Calculated properties

According to r²SCAN, the (0001) facet of Pd6La2B in R-3m (15.4 Å thin film) has a near-Fermi-level density of states (DOS, window half-width ≈ 0.2 eV) of 0.286 states/eV per atom. At the r²SCAN level, the (1 0 0) facet of InAgRbCl6 in C2 (6.9 Å thin film) shows a near-Fermi-level density of states (DOS, window half-width ≈ 0.2 eV) of 0.614 states/eV per atom. According to vdW-DF2, the (0 0 1) facet of MoTiSi in Pnma (8.0 Å thin film) has a near-Fermi-level density of states (DOS, window half-width ≈ 0.2 eV) of 0.623 states/eV per atom. At the r²SCAN level, the (1 0 0) facet of Ta2HfN in P4/nmm (8.1 Å thin film) (remark: doubtful) shows a near-Fermi-level density of states (DOS, window half-width ≈ 0.2 eV) of 0.648 states/eV per atom. At the r²SCAN level, K2N2Cl in C2/m shows a near-Fermi-level density of states (DOS, window half-width ≈ 0.2 eV) of 0.523 states/eV per atom. At the HSE06+D3(BJ) level, a 2D form of Mo3Ta2S10 in Cm (1L) shows a near-Fermi-level density of states (DOS, window half-width ≈ 0.2 eV) of 0.219 states/eV per atom. At the r²SCAN level, Zr5In3 in Fmmm shows a near-Fermi-level density of states (DOS, window half-width ≈ 0.2 eV) of 0.974 states/eV per atom. At the r²SCAN level, the (11-20) facet of Pt6Ba2SiAs in R-3m (6.7 Å thin film) shows a near-Fermi-level density of states (DOS, window half-width ≈ 0.2 eV) of 0.519 states/eV per atom. At the OFR2 level, ScSrAs in P4/nmm shows a near-Fermi-level density of states (DOS, window half-width ≈ 0.2 eV) of 0.817 states/eV per atom. According to r²SCAN, the (1 1 0) facet of CrMoV2 in P4/mmm (8.4 Å thin film) has a near-Fermi-level density of states (DOS, window half-width ≈ 0.2 eV) of 0.987 states/eV per atom. According to mBEEF, Y3FeAl3Sn2 in P-62m has a near-Fermi-level density of states (DOS, window half-width ≈ 0.2 eV) of 0.334 states/eV per atom. According to HSE06, Pt4W in I4/m has a near-Fermi-level density of states (DOS, window half-width ≈ 0.2 eV) of 0.590 states/eV per atom. At the r2SCAN+SOC level, the (1 0 1) facet of L10 CuAu (19.9 Å thin film) shows a near-Fermi-level density of states (DOS, window half-width ≈ 0.2 eV) of 0.281 states/eV per atom. According to r2SCAN+D3(BJ), the (1 1 0) facet of SnAg4Sb in P4/mmm (10.5 Å thin film) has a near-Fermi-level density of states (DOS, window half-width ≈ 0.2 eV) of 0.279 states/eV per atom. According to LDA, the (1 1 0) facet of AlAg4Sc5 in P4/mmm (9.6 Å thin film) has a near-Fermi-level density of states (DOS, window half-width ≈ 0.2 eV) of 1.062 states/eV per atom. According to r2SCAN+SOC, the (1 0 0) facet of Sn2PdLa in Cmcm (11.2 Å thin film) has a near-Fermi-level density of states (DOS, window half-width ≈ 0.2 eV) of 0.597 states/eV per atom.